Simulation summary

| Formula | System | Theory | Remark | Fermi level above the 4H-SiC VBM at which charge states +1 and 0 have equal formation energy [eV] |
|---|---|---|---|---|
| H_i near the SiO₂/4H-SiC(1-100) interface | 5.6 Å into the amorphous SiO2 from interface 2, bonded to 1 O at charge +1, bonded to 1 O at charge -1 | TASK | one site in one model; a metastable level in HSE06; the H stays a proton, with its electrons on the stack's own atoms; the same calculation in HSE06 missed its lab check | 2.14 |